Calculated properties

P-1 HfZrO4(001) [baddeleyite (001)] on Ia-3 Lu2O3(100) / r²SCAN+rVV10 with HSE06 band edges / valence band offset ΔE_v (positive if lower in Lu2O3): -0.42 eV / conduction band offset ΔE_c (positive if lower in Lu2O3): -0.77 eV
YGa2 on c-BN(001) / r²SCAN with HSE06 band edges (remark: this method failed its lab check) / n-type Schottky barrier height: 2.75 eV / p-type Schottky barrier height: 3.04 eV